Ba8Sn4S15 (Pca21): calculated and measured properties

### Band gap
| source | value | notes |
|---|---|---|
| lab | 2.31 eV | orthorhombic |
| PBE0 | 3.66 eV | calculated |
| PBE+D3 | 1.95 eV | calculated |
| HSE06 hybrid DFT | 2.96 eV | calculated |
| B3LYP, on the r2SCAN+rVV10 structure | 3.24 eV | calculated |
| HSE06, on the r2SCAN+rVV10 structure | 2.84 eV | calculated |
| DFT-LDA | 1.83 eV | calculated |
| r2SCAN meta-GGA | 2.40 eV | calculated |
| DFT (PBE) | 2.03 eV | calculated |
| r2SCANh | 2.99 eV | calculated |
| DFT (PBEsol) | 1.91 eV | calculated |
| B3LYP | 3.32 eV | calculated |
| r2SCAN+rVV10 | 2.34 eV | calculated |
| PBE0, on the r2SCAN+rVV10 structure | 3.53 eV | calculated |
| r2SCAN with spin-orbit coupling, on the r2SCAN+rVV10 structure | 2.35 eV | calculated |